r²SCAN+U predicts that orthorhombic PuK3Si2O7 in Cmcm, no. 63 has a net magnetization of 0.28 T.